DFT results

formula & space group & theory & direction-averaged hole mass m$_{h}$ (harmonic mean) [m_0] & frequency of the highest optical mode at Γ in the computed cell [cm-1] \\
\hline
ordered Rb$_{0.5}$K$_{0.25}$Na$_{0.25}$AuSe$_{0.5}$S$_{0.5}$ & Imm2 & r²SCAN & 0.889 & 327.4 \\